According to transition-state theory on ωB97M-V//r²SCAN+rVV10, the reaction Cl* + Hf(MeCp)2Me(OMe) → Me* + Hf(MeCp)2Cl(OMe) (Hf(MeCp)2Me(OMe) = methoxo(methyl)bis(methylcyclopentadienyl)hafnium) on α-cristobalite SiO<sub>2</sub>(101) surface with 4.9 Cl atoms per nm² (1.63 nm² periodic slab, gas held at 10 Pa) (remark: r2SCAN+rVV10 missed its lab check on sticking probabilities; a higher saddle may lie on the way; with estimated vibrations) has a log10[k(250 °C)/s⁻¹] for the adsorbed precursor state reacting of -2.0. According to HSE06-D3(BJ)//r²SCAN+rVV10, the reaction C11H19O2* + H2O → Hthd + OH* at a full inhibitor layer of 2,2,6,6-tetramethyl-3,5-heptanedione (enol) (bound by Hthd + NH2* → C11H19O2* + NH3; 1.7 per nm²) on amorphous Si3N4 with 4.3 NH2 and 4.3 NH per nm² (1.16 nm² cell) (remark: r2SCAN+rVV10 missed its lab check on layers' densities and losses; crowded by its periodic images; its edge-sharing tetrahedra may be unusually reactive; one patch of a glass that a learned potential made; the slab has a lower form) has an activation barrier relative to the adsorbed state of 0.93 eV. According to transition-state theory on rev-vdW-DF2//r²SCAN+rVV10, the reaction [C4H11O3Si]H* + Hf(NMe2)4 → [C4H11O3Si]Hf(NMe2)3* + HNMe2 (Hf(NMe2)4 = tetrakis(dimethylamido)hafnium) at a full inhibitor layer of butyltrihydroxysilane (bound by Si(nBu)(OH)3 → SiC4H11O3* + ½ H2; 5.4 per nm²) on bare W(110) (1.48 nm² cell, gas at 10 Pa) (remark: not checked against measurements; from a constrained structure, not a true saddle; the final products' energy is unknown; with estimated vibrations) has a log10 of the net rate per site in s⁻¹ at 150 °C, for this reaction in the absence of competing ones of -47.4, a log10 of the net rate per site in s⁻¹ at 250 °C, for this reaction in the absence of competing ones of -39.7 and a log10 of the net rate per site in s⁻¹ at 350 °C, for this reaction in the absence of competing ones of -34.4. According to optB88-vdW//r²SCAN+rVV10, the reaction Ru(EtCp)2 → C14H17Ru* + H* (by C-H scission, on the surface's metal atoms; Ru(EtCp)2 = bis(ethylcyclopentadienyl)ruthenium) at a full inhibitor layer of butanoic acid (bound by nPrCOOH → C4H7O2* + ½ H2; 5.6 per nm²) on bare TiN(100) (1.78 nm² cell) (remark: not checked against measurements; from a constrained structure, not a true saddle) has a transition-state energy relative to the separated reactants of 3.99 eV, an activation barrier relative to the adsorbed state of 4.78 eV and a TS energy on the inhibited surface relative to that on the uninhibited surface, each at its best site of 3.78 eV.